At the transition-state theory on r2SCAN+rVV10 (no better than guessing on published processes) level, the initial uptake of bis(ethylcyclopentadienyl)ruthenium after the inhibitor bis(dimethylamino)dimethylsilane (100 Pa; a full layer wherever it stays) on Cu₂O(100) model of Cu native oxide (5.6 bridging OH nm⁻²) compared with the methylated amorphous SiO₂ model of SiOCH (2.8 Si-CH₃ nm⁻², 1.4 OH nm⁻²) (precursor pressure at the surface 10 Pa) (remark: this method missed its lab check on sticking probabilities; first steps on ideal surfaces, not a film's selectivity; one patch of a glass that a learned potential made; the slab may have a lower form; this approach missed its lab check on selectivity; uptake on SiOCH may be too high; uptake on oxidised Cu is rough) shows an orders of magnitude in uptake-rate ratio, oxidized Cu over SiOCH, at 150 °C of 13.6, an orders of magnitude in uptake-rate ratio, oxidized Cu over SiOCH, at 250 °C of 10.5 and an orders of magnitude in uptake-rate ratio, oxidized Cu over SiOCH, at 350 °C of 8.2.